Simulation summary

Crystal; Case; Method; Remark; Bond length N-N (the shortest at the defect) [Å]
w-aluminum nitride; nitrogen self-interstitial paired with yttrium substituting for aluminum, charge state +3, C1 symmetry; RPBE at r2SCAN's lattice; the structure may be metastable in r2SCAN; 1.261